Calculated properties

1. amorphous InGaZnO4, O atom (bonded to 2 In and 2 Zn; 2.97 Å from the defect) at an O vacancy holding one H (charge -1; as H on metal; the missing O was bonded to 1 In, 1 Ga and 1 Zn; nearest metals In at 1.8 Å, Zn at 1.9 Å, Ga at 2.1 Å, In at 2.7 Å and In at 3.5 Å): LAK on r2SCAN geometries (remark: such values missed their lab check; a learned potential made the glass; it may ionize in a larger cell; metals trap two of the electrons, and in HSE06 such forms are almost never as stable as charge +1) ¹⁷O quadrupolar coupling constant C_Q -2.75 MHz